VCo3B2 (vanadium cobalt boride) (P6/mmm, no. 191) was studied in PBEsol, where its calculated E_gap equals 0.00 eV.
Within PET-OMAD-S (machine-learned potential), Cu2 Hg1 S2 Si1 Te2 (Fmm2, no. 42) is found to have a lowest zone-centre optic mode frequency (negative when imaginary) of 17.86 cm^-1.
Within WC, quaternary Heusler CrFeCoGe is found to have a formation energy of -0.06 eV/atom.
PbSO3 (lead sulfite) (P2_1/m, no. 11) (applied [010]–[100] shear of +3.6%) was studied in HSE06@PBE, where its calculated smallest direct gap equals 4.353 eV.